gaseous PMe2(NCO) (name: (isocyanato)dimethylphosphine) was studied in binary-encounter-Bethe (BEB) theory on Hartree-Fock orbitals with an ωB97M-V threshold (remark: not checked against measurements), where its total ionisation cross section σ_ion for 10 eV electrons equals 0.211 Å², its total ionisation cross section σ_ion for 12 eV electrons equals 0.631 Å², its total ionisation cross section σ_ion for 15 eV electrons equals 1.53 Å², its total ionisation cross section σ_ion for 20 eV electrons equals 4.01 Å², its total ionisation cross section σ_ion for 30 eV electrons equals 8.17 Å² and its total ionisation cross section σ_ion for 50 eV electrons equals 11.8 Å². gaseous InClI (name: chloroiodoindium) was studied in binary-encounter-Bethe (BEB) theory on Hartree-Fock orbitals with an ωB97M-V threshold (remark: not checked against measurements), where its total ionisation cross section σ_ion for 10 eV electrons equals 0.188 Å², its total ionisation cross section σ_ion for 12 eV electrons equals 1.03 Å², its total ionisation cross section σ_ion for 15 eV electrons equals 3.18 Å², its total ionisation cross section σ_ion for 20 eV electrons equals 6.28 Å², its total ionisation cross section σ_ion for 30 eV electrons equals 9.64 Å² and its total ionisation cross section σ_ion for 50 eV electrons equals 12.0 Å². gaseous NI3 (name: nitrogen triiodide) was studied in binary-encounter-Bethe (BEB) theory on Hartree-Fock orbitals with an ωB97M-V threshold (remark: not checked against measurements), where its total ionisation cross section σ_ion for 10 eV electrons equals 0.330 Å², its total ionisation cross section σ_ion for 12 eV electrons equals 2.06 Å², its total ionisation cross section σ_ion for 15 eV electrons equals 5.03 Å², its total ionisation cross section σ_ion for 20 eV electrons equals 9.32 Å², its total ionisation cross section σ_ion for 30 eV electrons equals 14.1 Å² and its total ionisation cross section σ_ion for 50 eV electrons equals 16.9 Å². gaseous Si3Cl8 (name: octachlorotrisilane) was studied in binary-encounter-Bethe (BEB) theory on Hartree-Fock orbitals with an ωB97M-V threshold (remark: not checked against measurements), where its total ionisation cross section σ_ion for 10 eV electrons equals 0.0113 Å², its total ionisation cross section σ_ion for 12 eV electrons equals 0.345 Å², its total ionisation cross section σ_ion for 15 eV electrons equals 2.53 Å², its total ionisation cross section σ_ion for 20 eV electrons equals 9.87 Å², its total ionisation cross section σ_ion for 30 eV electrons equals 20.3 Å² and its total ionisation cross section σ_ion for 50 eV electrons equals 28.8 Å². Within binary-encounter-Bethe (BEB) theory on Hartree-Fock orbitals with an ωB97M-V threshold, gaseous MgI2 (name: magnesium diiodide) (remark: not checked against measurements) is found to have a total ionisation cross section σ_ion for 10 eV electrons of 0.124 Å², a total ionisation cross section σ_ion for 12 eV electrons of 1.79 Å², a total ionisation cross section σ_ion for 15 eV electrons of 4.86 Å², a total ionisation cross section σ_ion for 20 eV electrons of 8.50 Å², a total ionisation cross section σ_ion for 30 eV electrons of 12.1 Å² and a total ionisation cross section σ_ion for 50 eV electrons of 13.7 Å². Within binary-encounter-Bethe (BEB) theory on Hartree-Fock orbitals with an ωB97M-V threshold, gaseous TeH(tBu) (name: (tert-butyl)hydridotellurium) (remark: not checked against measurements) is found to have a total ionisation cross section σ_ion for 10 eV electrons of 0.732 Å², a total ionisation cross section σ_ion for 12 eV electrons of 1.68 Å², a total ionisation cross section σ_ion for 15 eV electrons of 3.47 Å², a total ionisation cross section σ_ion for 20 eV electrons of 7.10 Å², a total ionisation cross section σ_ion for 30 eV electrons of 12.1 Å² and a total ionisation cross section σ_ion for 50 eV electrons of 15.8 Å². Within binary-encounter-Bethe (BEB) theory on Hartree-Fock orbitals with an ωB97M-V threshold, gaseous Si(iPr)F2 (name: difluoro(isopropyl)silicon) (remark: not checked against measurements) is found to have a total ionisation cross section σ_ion for 10 eV electrons of 0.181 Å², a total ionisation cross section σ_ion for 12 eV electrons of 0.397 Å², a total ionisation cross section σ_ion for 15 eV electrons of 1.04 Å², a total ionisation cross section σ_ion for 20 eV electrons of 3.16 Å², a total ionisation cross section σ_ion for 30 eV electrons of 7.12 Å² and a total ionisation cross section σ_ion for 50 eV electrons of 10.8 Å². gaseous V(iPr)Cl3 (name: trichloro(isopropyl)vanadium) was studied in binary-encounter-Bethe (BEB) theory on Hartree-Fock orbitals with an ωB97M-V threshold (remark: not checked against measurements; Hartree-Fock's electronic state may differ from DFT's), where its total ionisation cross section σ_ion for 10 eV electrons equals 0.338 Å², its total ionisation cross section σ_ion for 12 eV electrons equals 0.910 Å², its total ionisation cross section σ_ion for 15 eV electrons equals 2.81 Å², its total ionisation cross section σ_ion for 20 eV electrons equals 7.36 Å², its total ionisation cross section σ_ion for 30 eV electrons equals 13.7 Å² and its total ionisation cross section σ_ion for 50 eV electrons equals 19.1 Å². Within binary-encounter-Bethe (BEB) theory on Hartree-Fock orbitals with an ωB97M-V threshold, gaseous MoOClBr (name: bromochlorooxomolybdenum) (remark: not checked against measurements; Hartree-Fock's electronic state may differ from DFT's) is found to have a total ionisation cross section σ_ion for 10 eV electrons of 0.0336 Å², a total ionisation cross section σ_ion for 12 eV electrons of 0.214 Å², a total ionisation cross section σ_ion for 15 eV electrons of 1.53 Å², a total ionisation cross section σ_ion for 20 eV electrons of 4.37 Å², a total ionisation cross section σ_ion for 30 eV electrons of 8.12 Å² and a total ionisation cross section σ_ion for 50 eV electrons of 11.1 Å². gaseous Ti(SiH3)(OMe)3 (name: trimethoxo(silyl)titanium) was studied in binary-encounter-Bethe (BEB) theory on Hartree-Fock orbitals with an ωB97M-V threshold (remark: not checked against measurements; Hartree-Fock's electronic state may differ from DFT's), where its total ionisation cross section σ_ion for 10 eV electrons equals 0.290 Å², its total ionisation cross section σ_ion for 12 eV electrons equals 0.693 Å², its total ionisation cross section σ_ion for 15 eV electrons equals 2.59 Å², its total ionisation cross section σ_ion for 20 eV electrons equals 6.53 Å², its total ionisation cross section σ_ion for 30 eV electrons equals 13.0 Å² and its total ionisation cross section σ_ion for 50 eV electrons equals 18.6 Å². Within binary-encounter-Bethe (BEB) theory on Hartree-Fock orbitals with an ωB97M-V threshold, gaseous NHBr2 (name: dibromoamine) (remark: not checked against measurements) is found to have a total ionisation cross section σ_ion for 10 eV electrons of 0.0205 Å², a total ionisation cross section σ_ion for 12 eV electrons of 0.428 Å², a total ionisation cross section σ_ion for 15 eV electrons of 1.87 Å², a total ionisation cross section σ_ion for 20 eV electrons of 4.26 Å², a total ionisation cross section σ_ion for 30 eV electrons of 7.28 Å² and a total ionisation cross section σ_ion for 50 eV electrons of 9.56 Å². Within binary-encounter-Bethe (BEB) theory on Hartree-Fock orbitals with an ωB97M-V threshold, gaseous c-Si5H10 (name: cyclopentasilane) (remark: not checked against measurements) is found to have a total ionisation cross section σ_ion for 10 eV electrons of 0.142 Å², a total ionisation cross section σ_ion for 12 eV electrons of 1.23 Å², a total ionisation cross section σ_ion for 15 eV electrons of 4.26 Å², a total ionisation cross section σ_ion for 20 eV electrons of 9.49 Å², a total ionisation cross section σ_ion for 30 eV electrons of 16.3 Å² and a total ionisation cross section σ_ion for 50 eV electrons of 20.1 Å². gaseous InMe2(CH2tBu) (name: dimethyl(neopentyl)indium) was studied in binary-encounter-Bethe (BEB) theory on Hartree-Fock orbitals with an ωB97M-V threshold (remark: not checked against measurements), where its total ionisation cross section σ_ion for 10 eV electrons equals 0.317 Å², its total ionisation cross section σ_ion for 12 eV electrons equals 0.984 Å², its total ionisation cross section σ_ion for 15 eV electrons equals 2.93 Å², its total ionisation cross section σ_ion for 20 eV electrons equals 8.19 Å², its total ionisation cross section σ_ion for 30 eV electrons equals 15.7 Å² and its total ionisation cross section σ_ion for 50 eV electrons equals 22.1 Å². gaseous Ga(CF3) (name: (trifluoromethyl)gallium) was studied in binary-encounter-Bethe (BEB) theory on Hartree-Fock orbitals with an ωB97M-V threshold (remark: not checked against measurements), where its total ionisation cross section σ_ion for 10 eV electrons equals 0.125 Å², its total ionisation cross section σ_ion for 12 eV electrons equals 0.442 Å², its total ionisation cross section σ_ion for 15 eV electrons equals 0.886 Å², its total ionisation cross section σ_ion for 20 eV electrons equals 1.80 Å², its total ionisation cross section σ_ion for 30 eV electrons equals 3.84 Å² and its total ionisation cross section σ_ion for 50 eV electrons equals 6.06 Å². gaseous MoH4 (name: molybdenum tetrahydride) was studied in binary-encounter-Bethe (BEB) theory on Hartree-Fock orbitals with an ωB97M-V threshold (remark: not checked against measurements; Hartree-Fock's electronic state may differ from DFT's), where its total ionisation cross section σ_ion for 10 eV electrons equals 0.0630 Å², its total ionisation cross section σ_ion for 12 eV electrons equals 0.283 Å², its total ionisation cross section σ_ion for 15 eV electrons equals 1.42 Å², its total ionisation cross section σ_ion for 20 eV electrons equals 3.38 Å², its total ionisation cross section σ_ion for 30 eV electrons equals 5.62 Å² and its total ionisation cross section σ_ion for 50 eV electrons equals 6.98 Å². Within binary-encounter-Bethe (BEB) theory on Hartree-Fock orbitals with an ωB97M-V threshold, gaseous P4 (name: tetraphosphorus) (remark: not checked against measurements) is found to have a total ionisation cross section σ_ion for 10 eV electrons of 0.202 Å², a total ionisation cross section σ_ion for 12 eV electrons of 1.73 Å², a total ionisation cross section σ_ion for 15 eV electrons of 4.51 Å², a total ionisation cross section σ_ion for 20 eV electrons of 7.95 Å², a total ionisation cross section σ_ion for 30 eV electrons of 12.1 Å² and a total ionisation cross section σ_ion for 50 eV electrons of 14.4 Å². gaseous CoCl (name: cobalt monochloride) was studied in binary-encounter-Bethe (BEB) theory on Hartree-Fock orbitals with an ωB97M-V threshold (remark: not checked against measurements; its ionization threshold is unsure; Hartree-Fock's electronic state may differ from DFT's), where its total ionisation cross section σ_ion for 10 eV electrons equals 0.177 Å², its total ionisation cross section σ_ion for 12 eV electrons equals 0.508 Å², its total ionisation cross section σ_ion for 15 eV electrons equals 1.56 Å², its total ionisation cross section σ_ion for 20 eV electrons equals 3.09 Å², its total ionisation cross section σ_ion for 30 eV electrons equals 4.97 Å² and its total ionisation cross section σ_ion for 50 eV electrons equals 6.37 Å². Within binary-encounter-Bethe (BEB) theory on Hartree-Fock orbitals with an ωB97M-V threshold, gaseous SnMe3(NSi2H6) (name: (disilylamido)trimethyltin) (remark: not checked against measurements) is found to have a total ionisation cross section σ_ion for 10 eV electrons of 0.190 Å², a total ionisation cross section σ_ion for 12 eV electrons of 0.741 Å², a total ionisation cross section σ_ion for 15 eV electrons of 2.87 Å², a total ionisation cross section σ_ion for 20 eV electrons of 8.34 Å², a total ionisation cross section σ_ion for 30 eV electrons of 15.9 Å² and a total ionisation cross section σ_ion for 50 eV electrons of 21.6 Å². Within binary-encounter-Bethe (BEB) theory on Hartree-Fock orbitals with an ωB97M-V threshold, gaseous SiCl2(SH) (name: dichloro(sulfanyl)silicon) (remark: not checked against measurements) is found to have a total ionisation cross section σ_ion for 10 eV electrons of 0.201 Å², a total ionisation cross section σ_ion for 12 eV electrons of 0.569 Å², a total ionisation cross section σ_ion for 15 eV electrons of 1.91 Å², a total ionisation cross section σ_ion for 20 eV electrons of 5.09 Å², a total ionisation cross section σ_ion for 30 eV electrons of 9.23 Å² and a total ionisation cross section σ_ion for 50 eV electrons of 12.3 Å². Within binary-encounter-Bethe (BEB) theory on Hartree-Fock orbitals with an ωB97M-V threshold, gaseous Fe(OH)2 (name: dihydroxoiron) (remark: not checked against measurements; Hartree-Fock's electronic state may differ from DFT's) is found to have a total ionisation cross section σ_ion for 10 eV electrons of 0.0378 Å², a total ionisation cross section σ_ion for 12 eV electrons of 0.206 Å², a total ionisation cross section σ_ion for 15 eV electrons of 0.817 Å², a total ionisation cross section σ_ion for 20 eV electrons of 2.10 Å², a total ionisation cross section σ_ion for 30 eV electrons of 4.14 Å² and a total ionisation cross section σ_ion for 50 eV electrons of 6.10 Å². Within binary-encounter-Bethe (BEB) theory on Hartree-Fock orbitals with an ωB97M-V threshold, gaseous PBr (name: phosphorus monobromide) (remark: not checked against measurements) is found to have a total ionisation cross section σ_ion for 10 eV electrons of 0.231 Å², a total ionisation cross section σ_ion for 12 eV electrons of 0.706 Å², a total ionisation cross section σ_ion for 15 eV electrons of 2.03 Å², a total ionisation cross section σ_ion for 20 eV electrons of 4.04 Å², a total ionisation cross section σ_ion for 30 eV electrons of 6.34 Å² and a total ionisation cross section σ_ion for 50 eV electrons of 7.75 Å². gaseous InEt3 (name: triethylindium) was studied in binary-encounter-Bethe (BEB) theory on Hartree-Fock orbitals with an ωB97M-V threshold (remark: not checked against measurements), where its total ionisation cross section σ_ion for 10 eV electrons equals 0.656 Å², its total ionisation cross section σ_ion for 12 eV electrons equals 1.43 Å², its total ionisation cross section σ_ion for 15 eV electrons equals 3.38 Å², its total ionisation cross section σ_ion for 20 eV electrons equals 8.14 Å², its total ionisation cross section σ_ion for 30 eV electrons equals 14.8 Å² and its total ionisation cross section σ_ion for 50 eV electrons equals 20.4 Å². Within binary-encounter-Bethe (BEB) theory on Hartree-Fock orbitals with an ωB97M-V threshold, gaseous HfH(vinyl)3 (name: hydridotrivinylhafnium) (remark: not checked against measurements; Hartree-Fock's electronic state may differ from DFT's) is found to have a total ionisation cross section σ_ion for 10 eV electrons of 0.0531 Å², a total ionisation cross section σ_ion for 12 eV electrons of 1.19 Å², a total ionisation cross section σ_ion for 15 eV electrons of 3.75 Å², a total ionisation cross section σ_ion for 20 eV electrons of 7.93 Å², a total ionisation cross section σ_ion for 30 eV electrons of 13.9 Å² and a total ionisation cross section σ_ion for 50 eV electrons of 18.4 Å². gaseous Rh(CO)2(NO) (name: dicarbonyl(nitrosyl)rhodium) was studied in binary-encounter-Bethe (BEB) theory on Hartree-Fock orbitals with an ωB97M-V threshold (remark: not checked against measurements; Hartree-Fock's electronic state may differ from DFT's), where its total ionisation cross section σ_ion for 10 eV electrons equals 0.179 Å², its total ionisation cross section σ_ion for 12 eV electrons equals 0.696 Å², its total ionisation cross section σ_ion for 15 eV electrons equals 1.81 Å², its total ionisation cross section σ_ion for 20 eV electrons equals 3.63 Å², its total ionisation cross section σ_ion for 30 eV electrons equals 7.46 Å² and its total ionisation cross section σ_ion for 50 eV electrons equals 11.2 Å². gaseous AlBr3(NHMe2) (name: tribromo(dimethylamine)aluminium) was studied in binary-encounter-Bethe (BEB) theory on Hartree-Fock orbitals with an ωB97M-V threshold (remark: not checked against measurements), where its total ionisation cross section σ_ion for 10 eV electrons equals 0.00642 Å², its total ionisation cross section σ_ion for 12 eV electrons equals 0.910 Å², its total ionisation cross section σ_ion for 15 eV electrons equals 3.98 Å², its total ionisation cross section σ_ion for 20 eV electrons equals 9.16 Å², its total ionisation cross section σ_ion for 30 eV electrons equals 16.0 Å² and its total ionisation cross section σ_ion for 50 eV electrons equals 21.0 Å². gaseous HfCl2 (name: hafnium dichloride) was studied in binary-encounter-Bethe (BEB) theory on Hartree-Fock orbitals with an ωB97M-V threshold (remark: not checked against measurements; Hartree-Fock's electronic state may differ from DFT's), where its total ionisation cross section σ_ion for 10 eV electrons equals 0.452 Å², its total ionisation cross section σ_ion for 12 eV electrons equals 0.947 Å², its total ionisation cross section σ_ion for 15 eV electrons equals 2.45 Å², its total ionisation cross section σ_ion for 20 eV electrons equals 5.28 Å², its total ionisation cross section σ_ion for 30 eV electrons equals 8.49 Å² and its total ionisation cross section σ_ion for 50 eV electrons equals 10.7 Å². Within binary-encounter-Bethe (BEB) theory on Hartree-Fock orbitals with an ωB97M-V threshold, gaseous InMe2(OAc) (name: (acetato)dimethylindium) (remark: not checked against measurements) is found to have a total ionisation cross section σ_ion for 10 eV electrons of 0.0418 Å², a total ionisation cross section σ_ion for 12 eV electrons of 0.380 Å², a total ionisation cross section σ_ion for 15 eV electrons of 1.41 Å², a total ionisation cross section σ_ion for 20 eV electrons of 4.73 Å², a total ionisation cross section σ_ion for 30 eV electrons of 9.88 Å² and a total ionisation cross section σ_ion for 50 eV electrons of 14.8 Å². Within binary-encounter-Bethe (BEB) theory on Hartree-Fock orbitals with an ωB97M-V threshold, gaseous Pd(acac) (name: (acetylacetonato)palladium) (remark: not checked against measurements; its ionization threshold is unsure; Hartree-Fock's electronic state may differ from DFT's) is found to have a total ionisation cross section σ_ion for 10 eV electrons of 0.381 Å², a total ionisation cross section σ_ion for 12 eV electrons of 1.01 Å², a total ionisation cross section σ_ion for 15 eV electrons of 2.60 Å², a total ionisation cross section σ_ion for 20 eV electrons of 6.46 Å², a total ionisation cross section σ_ion for 30 eV electrons of 12.5 Å² and a total ionisation cross section σ_ion for 50 eV electrons of 17.9 Å². gaseous Ru(CO)5 (name: pentacarbonylruthenium) was studied in binary-encounter-Bethe (BEB) theory on Hartree-Fock orbitals with an ωB97M-V threshold (remark: not checked against measurements; Hartree-Fock's electronic state may differ from DFT's), where its total ionisation cross section σ_ion for 10 eV electrons equals 0.454 Å², its total ionisation cross section σ_ion for 12 eV electrons equals 1.03 Å², its total ionisation cross section σ_ion for 15 eV electrons equals 2.08 Å², its total ionisation cross section σ_ion for 20 eV electrons equals 4.22 Å², its total ionisation cross section σ_ion for 30 eV electrons equals 9.57 Å² and its total ionisation cross section σ_ion for 50 eV electrons equals 14.9 Å². Within binary-encounter-Bethe (BEB) theory on Hartree-Fock orbitals with an ωB97M-V threshold, gaseous GeCl2(NEt2) (name: dichloro(diethylamido)germanium) (remark: not checked against measurements; its ionization threshold is unsure) is found to have a total ionisation cross section σ_ion for 10 eV electrons of 0.235 Å², a total ionisation cross section σ_ion for 12 eV electrons of 0.623 Å², a total ionisation cross section σ_ion for 15 eV electrons of 2.46 Å², a total ionisation cross section σ_ion for 20 eV electrons of 7.27 Å², a total ionisation cross section σ_ion for 30 eV electrons of 14.3 Å² and a total ionisation cross section σ_ion for 50 eV electrons of 20.2 Å². gaseous CoCl2(NHMe2) (name: dichloro(dimethylamine)cobalt) was studied in binary-encounter-Bethe (BEB) theory on Hartree-Fock orbitals with an ωB97M-V threshold (remark: not checked against measurements; Hartree-Fock's electronic state may differ from DFT's), where its total ionisation cross section σ_ion for 10 eV electrons equals 0.0728 Å², its total ionisation cross section σ_ion for 12 eV electrons equals 0.493 Å², its total ionisation cross section σ_ion for 15 eV electrons equals 2.31 Å², its total ionisation cross section σ_ion for 20 eV electrons equals 5.77 Å², its total ionisation cross section σ_ion for 30 eV electrons equals 10.9 Å² and its total ionisation cross section σ_ion for 50 eV electrons equals 15.5 Å². Within binary-encounter-Bethe (BEB) theory on Hartree-Fock orbitals with an ωB97M-V threshold, gaseous Mg(vinyl)2 (name: divinylmagnesium) (remark: not checked against measurements) is found to have a total ionisation cross section σ_ion for 10 eV electrons of 0.448 Å², a total ionisation cross section σ_ion for 12 eV electrons of 1.69 Å², a total ionisation cross section σ_ion for 15 eV electrons of 3.54 Å², a total ionisation cross section σ_ion for 20 eV electrons of 6.50 Å², a total ionisation cross section σ_ion for 30 eV electrons of 10.4 Å² and a total ionisation cross section σ_ion for 50 eV electrons of 13.2 Å².